{"formula": "Pt5SSe8Te", "sg": "P3m1", "xc": "LDA", "remark": "doubtful", "density of states within about 0.4 eV of the Fermi level [states/eV per atom]": 0.315}
{"formula": "GaBaP2O8", "sg": "C2/m", "xc": "PBEsol", "density of states within about 0.4 eV of the Fermi level [states/eV per atom]": 0.687}
{"formula": "TiSnSe4", "sg": "P-42c", "xc": "r²SCAN", "density of states within about 0.4 eV of the Fermi level [states/eV per atom]": 0.166}
{"formula": "WNbZr2S8", "sg": "Imm2", "xc": "LDA", "density of states within about 0.4 eV of the Fermi level [states/eV per atom]": 0.347}